Simulation summary

| formula | case | functional | remark | ⁶⁷Zn NQCC (C_Q) [MHz] |
|---|---|---|---|---|
| amorphous InGaZnO4 quenched at 3 K/ps | Zn atom (bonded to 5 O at 1.97 to 2.34 Å), defect-free, melt-quenched sample 7 | LAK on r²SCAN geometries | such values missed their lab check; a learned potential made the glass | 8.5 |
| a-In–Ga–Zn–O with cation ratio In:Ga:Zn = 1:1:4 | Zn atom (bonded to 4 O at 1.92 to 1.97 Å), defect-free, melt-quenched sample 2 | LAK on r²SCAN geometries | such values missed their lab check; a learned potential made the glass | -14.9 |